At the PBE level, a two-dimensional structure of GaIn5Te6 shows an E_vac − E_CBM of 3.79 eV.
At the PBE level, a two-dimensional structure of In6S5Te (+1.5% uniaxial strain along the shortest lattice vector) (remark: doubtful) shows an E_vac − E_CBM of 4.44 eV.
According to PBE+SOC, a two-dimensional structure of SSeW (remark: doubtful) has an E_vac − E_CBM of 4.08 eV.
At the PBEsol level, a two-dimensional structure of MoTe2 (in-plane εxx = εyy = -1%) shows an E_vac − E_CBM of 3.71 eV.